DFT results

beta-YPS (space group C2/m), Ag_Si, 1-in-6 replacement by r²SCAN0 => calculated HOMO-LUMO energy gap ΔE_HL 3.545 eV, total magnetization of the cell 1 μB, maximum local spin moment 0.887 μB
SnGeSi₁₀ (space group Pmm2), Pb_Si (site 8 of 10), 1-in-20 replacement by HSE06 => calculated HOMO-LUMO energy gap ΔE_HL 0.141 eV
LiCO₂ (space group P2₁/c), N_C, 1-in-8 replacement by HSE06 => calculated HOMO-LUMO energy gap ΔE_HL 2.509 eV, total magnetization of the cell 1 μB, maximum local spin moment 0.309 μB
GaIn₃P₂As₂ (space group R3m), Sn_P (site 1 of 4), 1-in-12 replacement by r²SCAN+D3(BJ)-ATM => calculated HOMO-LUMO energy gap ΔE_HL 0.000 eV
3R delafossite CuYO₂, Sb_Cu, 1-in-7 replacement by SOGGA11-X => calculated HOMO-LUMO energy gap ΔE_HL 2.963 eV, total magnetization of the cell 2 μB, maximum local spin moment 0.930 μB
monoclinic indium digermanate, C_O (site 2 of 3), 4.76% C-doped by PBEsol => calculated HOMO-LUMO energy gap ΔE_HL 0.178 eV
SnGe₂Si₁₃ (space group P4̄2m), neutral V_Ge (site 2 of 2), periodic cell with 32 atoms by HSE06 => calculated HOMO-LUMO energy gap ΔE_HL 0.000 eV
Ga₂CaAs₂ (space group P6₃/mmc), Hg_Ga, 1-in-28 replacement by AM05 => calculated HOMO-LUMO energy gap ΔE_HL 0.000 eV
GaIn₆N₇ (space group R3̄), O_N (next to 6 In), 7.14% O-doped by SG4 => calculated HOMO-LUMO energy gap ΔE_HL 0.000 eV
Ga₄TeSe₃ (space group Pmn2₁), Bi_Te, 1-in-4 replacement by LDA => calculated HOMO-LUMO energy gap ΔE_HL 0.000 eV
MgNaSb (space group P4/nmm), Cd_Na, 25% Cd-doped by HSE06 => calculated HOMO-LUMO energy gap ΔE_HL 0.000 eV
CuKSe (space group P6₃/mmc), As_Se, 1-in-8 replacement by r²SCAN+D4 => calculated HOMO-LUMO energy gap ΔE_HL 0.000 eV
Ta3VN4 (space group P-6m2) by BLYP => calculated HOMO-LUMO energy gap ΔE_HL 0.000 eV
cubic zirconium pyrovanadate (space group Pa3̄), H_O (next to 1 V), 1-in-28 replacement by vdW-DF-cx => calculated HOMO-LUMO energy gap ΔE_HL 0.052 eV
Al₄BaSe₇ (space group Pc), neutral V_Al (site 1 of 4), periodic cell with 24 atoms by DD-r²SCANH => calculated HOMO-LUMO energy gap ΔE_HL 1.522 eV, total magnetization of the cell 1 μB, maximum local spin moment 0.449 μB
Ga₇P₆Sb (space group R3m), neutral Sb_Ga (site 4 of 7), periodic cell with 42 atoms by CAM-B3LYP => calculated HOMO-LUMO energy gap ΔE_HL 2.358 eV
B5SbAs4 (space group R3m), neutral As vacancy (site 2 of 4), 30-atom cell by PBEsol (remark: doubtful: the moment doesn't fit the electron count, so bands are partly filled on this k-mesh) => calculated HOMO-LUMO energy gap ΔE_HL 0.000 eV
Ga5Al3As8 (space group R3m), Pb substituting for Al (site 2 of 3), 1 in 9 by PBEsol => calculated HOMO-LUMO energy gap ΔE_HL 0.000 eV
Cd2Hg4STe5 (space group P3m1), neutral Te vacancy (site 3 of 5), 36-atom cell by PBEsol => calculated HOMO-LUMO energy gap ΔE_HL 0.000 eV
CuInTe2 (space group I-42d), Pb substituting for In, 1 in 8 by optB86b-vdW => calculated HOMO-LUMO energy gap ΔE_HL 0.000 eV
HfSn3S2Se6 (space group Pm), I substituting for S (next to 1 Hf and 2 Sn), 1 in 4 by rVV10 => calculated HOMO-LUMO energy gap ΔE_HL 0.000 eV
MoNa₄N₂O₂ (space group P1̄), Cl_O (4-fold site), 1-in-8 replacement by r²SCAN+D3(BJ)-ATM => calculated HOMO-LUMO energy gap ΔE_HL 0.894 eV
Sr₄GeS₅ (space group I4), neutral V_Ge, periodic cell with 40 atoms by revTPSS => calculated HOMO-LUMO energy gap ΔE_HL 1.094 eV
rutile tin(IV) oxide (space group P4₂/mnm), P_O, 12.5% P-doped by r²SCAN+D3(BJ)-ATM => calculated HOMO-LUMO energy gap ΔE_HL 0.000 eV
In₄P₂AsSb (space group Amm2) by r2SCAN => calculated HOMO-LUMO energy gap ΔE_HL 0.125 eV
Cs2MoF6 (space group P-3m1), Ba substituting for Cs, 1 in 6 by rVV10 (remark: doubtful: the cell's symmetry or starting geometry may have kept it from a lower structure) => calculated HOMO-LUMO energy gap ΔE_HL 0.000 eV
niobium diarsenide (space group C2/m), Cr_Nb, 10% Cr-doped by HSE06 (remark: doubtful: the moment doesn't fit the electron count, so bands are partly filled on this k-mesh) => calculated HOMO-LUMO energy gap ΔE_HL 0.000 eV, total magnetization of the cell 1.244 μB, maximum local spin moment 2.998 μB
FeSi-type ruthenium monosilicide (space group P2₁3), Ti_Ru, 1-in-16 replacement by HSE06 => calculated HOMO-LUMO energy gap ΔE_HL 0.000 eV
silver gallium ditelluride (space group P4̄m2), Pb_Ag, 1-in-8 replacement by PBEsol => calculated HOMO-LUMO energy gap ΔE_HL 0.000 eV
Al2PSb (space group Pmc21), Pb substituting for Al (site 2 of 2), 1 in 16 by HSE06 => calculated HOMO-LUMO energy gap ΔE_HL 0.000 eV
Ti₂ZnMnO₆ (space group R3), neutral V_Zn, periodic cell with 40 atoms by N12 => calculated HOMO-LUMO energy gap ΔE_HL 0.000 eV
Ga₂In₂PAs₃ (space group Fmm2), neutral As_P, periodic cell with 32 atoms by LDA => calculated HOMO-LUMO energy gap ΔE_HL 0.047 eV